At the r2SCAN level, an extra Y atom in amorphous Si4O5N2 (charge +3, Fermi level at mid-gap, mean over cells' lowest sites) (remark: not checked against measurements; a learned potential made the glass) shows a solution energy (against bulk Y) of 0.86 eV and a solution energy (against a free Y atom) of -3.25 eV.

At the PBE0-D3(BJ)//ωB97X-D3(BJ) (ωB97X-V for some structures) level, the gas-phase conversion of MoCl5 to Mo(SiHCl2)Cl4 via silylation by SiH2Cl2 with release of HCl (remark: not checked against measurements) shows an activation enthalpy at 298 K (from separated reactants, doublet path) of 74.7 kJ/mol.

At the optB88-vdW//rev-vdW-DF2 level, the reaction Ti(C6H6)* → Ti(cyclo[CCHCHCHCHCH])* + H* on Si-terminated C54-TiSi2(111) (remark: the same calculation in rev-vdW-DF2 missed its lab check; the barrier may be too low, as DFT didn't follow the whole path) shows an activation barrier from the adsorbed reactant of 1.93 eV.

At the ωB97M-V//PBE0-D3(BJ) level, the gas-phase reaction Pb(OtBu)2 → Pb(OH)(OtBu) + Me2C=CH2 (remark: not checked against measurements) shows an activation enthalpy at 298 K (one step) of 243.2 kJ/mol, a Gibbs energy of activation at 298 K and 1 bar (one step) of 241 kJ/mol, a Gibbs energy of activation at 500 K and 1 bar (one step) of 239 kJ/mol and a Gibbs energy of activation at 700 K and 1 bar (one step) of 238 kJ/mol.

According to transition-state theory on HSE06-D3(BJ)//r2SCAN+rVV10, the reaction Ru(cymene)(chd) → Ru(cymene)* + chd (with one of the surface's OH pulled off it and onto the Ru in the product's settled form; Ru(cymene)(chd) = (1,3-cyclohexadiene)(p-cymene)ruthenium) on native copper oxide modeled as Cu2O(100) with 5.6 bridging OH nm⁻² (1.43 nm² slab cell, gas phase at 10 Pa) (remark: not checked against measurements; its electronic state is in doubt; with estimated vibrations) has a Arrhenius activation energy of desorption of the gaseous product (250 °C) of 0.83 eV and a log10 of the rate constant of desorption of the gaseous product in s⁻¹ (250 °C) of 8.0.

At the PBEsol level, randomly distributed substitutional Al on Cu sites in Cu (Fm-3m, no. 225) (12.0 defects per 100 lattice sites) shows a typical distance from Al to the nearest Al of 2.73 Å, a typical distance from Al to the nearest Cu of 2.50 Å and a typical distance from Cu to the nearest Cu of 2.51 Å.

According to one-shot HSE06 on r2SCAN+rVV10 orbitals and geometries, the 6-cation-layer unsupported (101) slab of anatase TiO2 (space group I41/amd) (without adsorbed species) (remark: not checked against measurements; the k-mesh can miss a band edge) has an ionisation energy (mean of both faces) of 8.39 eV.

According to harmonic transition-state theory on r2SCAN+rVV10//rev-vdW-DF2, the reaction BH2N(CH3)2* → BHN(CH3)2* + H* on Mo(321) (remark: the same calculation in rev-vdW-DF2 missed its lab check on barriers) has a log10 of the forward rate constant in s⁻¹ (200 °C) of 12.1, a log10 of the forward rate constant in s⁻¹ (300 °C) of 12.4, a log10 of the forward rate constant in s⁻¹ (400 °C) of 12.5, a log10 of the backward rate constant in s⁻¹ (300 °C, per site at unit coverages) of 6.4 and a log10 of the reaction probability per collision from the gas (300 °C) of 0.0.

According to r2SCAN, an O atom (neighbours Zn at 1.94 Å (which has 4 O), Zn at 2.07 Å (5 O), Zn at 2.15 Å (5 O), In at 2.19 Å (5 O); 2.54 Å from the defect) at interstitial H (charge 0; as H on metal; nearest metals Zn at 1.8 Å, Zn at 1.8 Å, Zn at 1.8 Å, In at 2.9 Å and Zn at 3.3 Å) in amorphous In-Ga-Zn oxide (In:Ga:Zn = 5:1:6) (remark: a learned potential made the glass; the structure isn't a minimum in HSE06; this form is never the stable one in HSE06) has an isotropic ¹⁷O hyperfine coupling of -31.2 MHz, a principal ¹⁷O hyperfine value (smallest in size) of -9.7 MHz, a principal ¹⁷O hyperfine value (middle in size) of -10.0 MHz and a principal ¹⁷O hyperfine value (largest in size) of -73.9 MHz.

At the harmonic transition-state theory on RPBE//rev-vdW-DF2 level, the loss of one Cl atom from adsorbed AlCl2 to the W(110) surface, leaving AlCl* and Cl* (remark: a pose with a barely broken bond is lower) shows a log10 of the forward rate constant in s⁻¹ (200 °C) of 13.0, a log10 of the forward rate constant in s⁻¹ (300 °C) of 13.1 and a log10 of the forward rate constant in s⁻¹ (400 °C) of 13.1.

At the transition-state theory on ωB97M-V//r2SCAN+rVV10 level, the ligand transfer O* + NbCl5 → O-NbCl4* + Cl*, which hands Cl to a top Si atom (originally bonded to 4 O) on amorphous SiO2 bearing 1.4 free OH groups per nm² (1.45 nm² supercell) (remark: not checked against measurements; a higher saddle may lie on the way; a lower path may exist; one patch of a glass that a learned potential made; the site is in a strained three-membered ring; the surface is metastable, as it has a lower form) shows a log10 of the rate of crossing the barrier in s⁻¹ (from the gas at 1 Torr, per free site, 150 °C) of 1.0, a log10 of the rate of crossing the barrier in s⁻¹ (from the gas at 1 Torr, per free site, 250 °C) of 0.8, a log10 of the rate of crossing the barrier in s⁻¹ (from the gas at 1 Torr, per free site, 350 °C) of 0.7, a log10 of the rate constant of crossing the barrier in s⁻¹ (from the adsorbed state, 150 °C) of 2.1, a log10 of the rate constant of crossing the barrier in s⁻¹ (from the adsorbed state, 250 °C) of 4.1 and a log10 of the rate constant of crossing the barrier in s⁻¹ (from the adsorbed state, 350 °C) of 5.4.

At the RPBE//r2SCAN+rVV10 level, a neutral Ga atom on Ge's site in (2×1) phase of Cl-covered Ge(001) (1.28 nm² supercell) (remark: r2SCAN+rVV10 missed its lab check) shows a segregation energy from the ninth atomic layer to the sixth atomic layer (negative if favourable) of -0.01 eV and a segregation energy from the ninth atomic layer to the top atomic layer, with that site's Cl gone to the gas as ½ Cl2 (negative if favourable) of 1.55 eV.